Computed values

| compound | system | theory | remark | result |
|---|---|---|---|---|
| MoCl5 on a fluorinated rutile SnO2(110) slab with 4.7 terminal and 4.7 bridging F per square nanometre | molecular adsorption, coverage 0.78 nm⁻² | rev-vdW-DF2//r²SCAN+rVV10 | not checked against measurements; the gap nearly closes, so it's sensitive to the cell and method; depends on the slab's thickness | adsorption energy (negative if bound) -1.11 eV |
| NH2 adsorbate on pristine zb ZnS(110), no passivation | molecular adsorption, coverage 0.82 nm⁻² | r²SCAN+rVV10 | this method missed its lab check | adsorption energy (negative if bound) -1.20 eV |
| Pt(MeCp)Me3 adsorbed on bare wurtzite ZnO(10-10) | molecular adsorption, coverage 0.75 nm⁻² | HSE06-D3//r²SCAN+rVV10 | not checked against measurements; partly dissociated, with a bond stretched by over 18% | adsorption energy (negative if bound) -1.41 eV |
| Sn(NMe2)4 adsorbed on bare monoclinic HfO2(001) | molecular adsorption, coverage 0.95 nm⁻² | r²SCAN+rVV10 | not checked against measurements; the clean slab may have lower forms | adsorption energy (negative if bound) -4.40 eV |
| Rh(acac)(CO)2 adsorbed on Rh(211) precovered with 11.2 H per nm² | 1.78 nm² cell, acac: acetylacetonate | r²SCAN+rVV10//rev-vdW-DF2 | the same calculation in rev-vdW-DF2 missed its lab check on clean surfaces; the slab's lower magnetic state isn't used | adsorption energy (negative if bound) -3.75 eV |
| AsH3 adsorbed on Si(111), with one Cl on each top Si atom | coverage 0.87 per nm², intact | rev-vdW-DF2//r²SCAN+rVV10 | not checked against measurements | adsorption energy (negative if bound) -0.14 eV |
| CH3 adsorbed on the Al-terminated RuAl(100) surface precovered with 14.9 Al atoms/nm² | slab area 1.07 × 10⁻¹⁴ cm² per cell | rev-vdW-DF2 | this method missed its lab check on clean surfaces; the layer is metastable | adsorption energy (negative if bound) -2.42 eV; change in adsorption energy from the clean surface (positive if weaker) -0.07 eV |
| MeOH adsorbed on fluorinated hexagonal La2O3(0001), with 15.0 F per nm² | coverage 0.83 per nm², intact | HSE06-D3//r²SCAN+rVV10 | not checked against measurements; one of several forms of this termination; the surface is metastable, as it has a lower form; a bond of the surface opens | adsorption energy (negative if bound) -0.76 eV |
| SiCl3I adsorbate on the Si/Ti-terminated Ti5Si3(0001) facet | - | RPBE//rev-vdW-DF2 | the same calculation in rev-vdW-DF2 missed its lab check; the program warned about an electronic state | adsorption energy (negative if bound) -1.11 eV; formation energy (against HCl(g), SiH4(g), HI(g) and H2(g)) -3.73 eV |
| DMATMS adsorbed on the bare Cu(110) surface | molecular adsorption, coverage 0.93 nm⁻² | r²SCAN+rVV10 | this method missed its lab check | adsorption energy (negative if bound) -1.30 eV |
| H2O on the (111) face of iridium precovered by N,N′-dimethylacetamidinate at 2.5 per nm² | 1.61 nm² cell, Me-amd: N,N'-dimethylacetamidinate | optB88-vdW//rev-vdW-DF2 | the same calculation in rev-vdW-DF2 missed its lab check on clean surfaces | adsorption energy (negative if bound) -0.62 eV |
| SiH2Cl2 adsorbate on the NiSi(111) slab with mixed Ni–Si termination and a pre-existing adlayer of 8.6 CO units per nm² | slab area 1.16 × 10⁻¹⁴ cm² per cell | optB88-vdW//rev-vdW-DF2 | the same calculation in rev-vdW-DF2 missed its lab check on clean surfaces; the surface itself rearranges | adsorption energy (negative if bound) -0.54 eV; change in adsorption energy from the clean surface (positive if weaker) -0.05 eV |
| Al(C2H5)3 adsorbed on Al-terminated θ-CuAl2(001) precovered with 2.2 hfac per nm² | 1.83 nm² cell, hfac: hexafluoroacetylacetonate | rev-vdW-DF2 | this method missed its lab check on clean surfaces; the layer rearranges into a lower form than its reference; the search may have missed a lower arrangement of the layer | adsorption energy (negative if bound) -0.70 eV |
| adsorbed Al(CH3)2Cl on NiAl(110) (mixed Al/Ni termination, Cl precoverage 7.5 nm⁻²) | slab area 0.94 × 10⁻¹⁴ cm² per cell | r²SCAN+rVV10//rev-vdW-DF2 | the same calculation in rev-vdW-DF2 missed its lab check on clean surfaces; the layer rearranges into a higher form than its reference, and a lower one may exist; an adsorbed state may be short-lived | adsorption energy (negative if bound) -0.36 eV; change in adsorption energy from the clean surface (positive if weaker) 0.92 eV |
| Mo(C6H6)2_ad on the Si termination of tetragonal MoSi2(112) already bearing Mo adatoms at an areal density of 19.4 nm⁻² | slab area 1.65 × 10⁻¹⁴ cm² per cell | r²SCAN+rVV10//rev-vdW-DF2 | the same calculation in rev-vdW-DF2 missed its lab check on clean surfaces; the surface itself rearranges; an adsorbed state may be short-lived | adsorption energy (negative if bound) -7.21 eV |
| W(CO)6 adsorbed on GaN(0001), with NH2 on three in four of the top Ga atoms and NH3 on the rest | coverage 0.95 per nm², intact | r²SCAN+rVV10 | not checked against measurements; the slab has an unscreened polarization field | adsorption energy (negative if bound) -0.48 eV |
| C2H4/m-ZrO2(-111) adsorption system, fluorinated surface with 18.0 fluorine atoms/nm² | molecular adsorption, coverage 0.75 nm⁻² | r²SCAN+rVV10 | not checked against measurements; the surface is metastable, as it has a lower form | adsorption energy (negative if bound) -0.48 eV |
| H2 adsorbed on Cl-precovered Mo(321) with 7.2 Cl atoms per nm² | slab area 1.11 × 10⁻¹⁴ cm² per cell | rev-vdW-DF2 | this method missed its lab check on clean surfaces | adsorption energy (negative if bound) -0.23 eV |
| SiH2(NHtBu)2 adsorbed on bare bixbyite In2O3(111) | molecular adsorption, coverage 0.56 nm⁻² | r²SCAN+rVV10 | not checked against measurements; at best metastable, as a reacted form is lower in r2SCAN+rVV10 | adsorption energy (negative if bound) -2.07 eV |
| Si3H8 adsorbate on the Si termination of NiSi2(111) with an existing PF3 adlayer (1.7 PF3 nm⁻²) | slab area 1.15 × 10⁻¹⁴ cm² per cell | rev-vdW-DF2 | this method missed its lab check on clean surfaces | adsorption energy (negative if bound) -0.62 eV; change in adsorption energy from the clean surface (positive if weaker) -0.09 eV |
| pyridine adsorbed on α-cristobalite SiO2(101) with 4.9 Cl per nm² | molecular adsorption, coverage 0.61 nm⁻² | HSE06-D3//r²SCAN+rVV10 | not checked against measurements | adsorption energy (negative if bound) -0.42 eV |
| SiMe3(NMe2) adsorbed on bare InAs(110) | coverage 0.64 per nm², intact | HSE06-D3//r²SCAN+rVV10 | the same calculation in r2SCAN+rVV10 missed its lab check | adsorption energy (negative if bound) -1.23 eV |
| CH3 adsorbed on Al-terminated γ-TiAl(110) precovered with 7.3 I per nm² | slab area 1.37 × 10⁻¹⁴ cm² per cell | RPBE//rev-vdW-DF2 | the same calculation in rev-vdW-DF2 missed its lab check on clean surfaces; the surface itself rearranges; the layer rearranges into a lower form than its reference; the layer has a lower arrangement that the search missed; the search may have missed a lower arrangement of the layer; may include a further rebuilding of the surface | adsorption energy (negative if bound) -0.52 eV |
| HfCp(NMe2)3 adsorbed on bare CoSi2(111), ending in a Si-Co-Si trilayer | molecular adsorption, coverage 0.91 nm⁻² | rev-vdW-DF2 | not checked against measurements; partly dissociated, with a bond stretched by over 18% | adsorption energy (negative if bound) -2.16 eV |